Computed values

iodine(I) chloride [P21/c] was studied in r2SCAN+rVV10, where its avg. Bader vol. (I) equals 36.6 Å^3 and its avg. Bader vol. (Cl) equals 29.9 Å^3. HfAuZn2 [P4/mmm] was studied in r2SCAN, where its absorptive part of the interband relative permittivity at 3 eV equals 8.6 and its absorptive part of the interband relative permittivity at 5 eV equals 11. Within r2SCAN, Pr4O4Se3 [Amm2] is found to have a compression modulus of 85 GPa. Sr1 Y8 [Fmmm] was studied in r2SCAN, where its atomic volume equals 35 Å³ per atom. NaSCN·2H2O [P-1] was studied in r2SCAN+rVV10, where its avg. Bader vol. (Na) equals 8.7 Å^3, its avg. Bader vol. (C) equals 11.3 Å^3, its avg. Bader vol. (O) equals 20.3 Å^3, its avg. Bader vol. (N) equals 21.5 Å^3, its avg. Bader vol. (H) equals 2.3 Å^3 and its avg. Bader vol. (S) equals 30.4 Å^3. Within r2SCAN, Al5 Ir1 Y1 [P4/mmm] is found to have an unscreened Drude plasma frequency ħω_p of 4.72 eV, a lowest of the three principal unscreened plasma energies of 3.32 eV, a lowest plasmon energy of 16.45 eV, a solar absorptance of an opaque sample of 44 %, a T_lum (film thickness 10 nm) of 24 % and a width of the photon-energy range with hyperbolic dispersion of 0.00 eV. Within r2SCAN, Mn1 Ru3 [P63/mmc] is found to have a magnitude of e²qQ/h at the Ru site of 12.6 MHz and a max. NQR freq. (Ru) of 3.45 MHz. Al4 Sc5 Y1 [P4/mmm] was studied in r2SCAN, where its magnetic moment at the Y site equals 0.20 Bohr magnetons. Within r2SCAN, Nb14 Pt1 Rh1 [Cmmm] is found to have an atomic volume of 17 Å³ per atom. Within r2SCAN, Ag6 In1 Sb1 [P4/mmm] is found to have an absorptive part of the interband relative permittivity at 3 eV of 8.8 and an absorptive part of the interband relative permittivity at 5 eV of 4.3. Ag1 Au2 Fr1 S2 [C2/m] was studied in r2SCAN, where its non-SOC r2SCAN band gap equals 1.85 eV. Within r2SCAN, Pd4 Pu3 [R-3] is found to have an absorptive part of the interband relative permittivity at 0.5 eV of 56, an absorptive part of the interband relative permittivity at 0.75 eV of 48, an absorptive part of the interband relative permittivity at 1 eV of 40, an absorptive part of the interband relative permittivity at 1.25 eV of 33, an absorptive part of the interband relative permittivity at 1.5 eV of 28 and an absorptive part of the interband relative permittivity at 2 eV of 19. Within r2SCAN, Ga7Al [Fm-3m] is found to have a Ga 4s partial density of states at the Fermi level per eV per Ga atom of 0.13, a Ga 4p partial density of states at the Fermi level per eV per Ga atom of 0.27 and an Al 3p partial density of states at the Fermi level per eV per Al atom of 0.22. Be3 La1 P3 [Pnma] was studied in r2SCAN, where its nearest-neighbour bond length d(Be–P) equals 2.17 Å and its nearest-neighbour bond length d(La–P) equals 2.97 Å. lithium trifluoroberyllate [C2/c] was studied in r2SCAN, where its energy above the convex hull equals 0.0 meV per atom, its energy of cohesion equals 4.99 eV atom⁻¹ and its D_calc equals 2.67 g cm⁻³. Within HSE06, CoSeO4·5H2O [P-1] is found to have a max. abs. magnetic moment per Co atom (within atomic spheres) of 2.65 Bohr magnetons.